BaInTeO6(11-20) surface [P312], t_film = 5.5 Å by r2SCAN → near-Fermi-level density of states (DOS, window half-width ≈ 0.2 eV) 1.276 states/eV per atom
PdAu2Cu2Zn2, (001) slab, roughly 12 angstroms thick, using the ordered phase's crystallographic axes, outermost gold atoms replaced by cadmium by PBEsol (remark: doubtful) → near-Fermi-level density of states (DOS, window half-width ≈ 0.2 eV) 0.382 states/eV per atom
LaYNiCu(010) surface [Amm2], t_film = 5.6 Å by r2SCAN → near-Fermi-level density of states (DOS, window half-width ≈ 0.2 eV) 0.896 states/eV per atom
Mo4C3 [R3m], (11-20) surface, 4.5 Å film by PBEsol → near-Fermi-level density of states (DOS, window half-width ≈ 0.2 eV) 0.652 states/eV per atom